formula  space group  case  theory  remark  result
ScZr5  #189  -  TM  -  near-Fermi-level density of states (DOS, window half-width ≈ 0.2 eV) 0.735 states/eV per atom
CsAgO2  #15  -  HSE06 hybrid DFT  -  calculated minimum direct energy gap 3.098 eV
Pt4S2Se5Te  P3m1  +1.5% biaxial strain in the (0001) plane  r2SCAN+rVV10  -  calculated band gap 0.00 eV
La6SbAs3Se2  #5  -  r2SCAN meta-GGA  without LO-TO splitting  ω_max(Γ) 174 cm⁻¹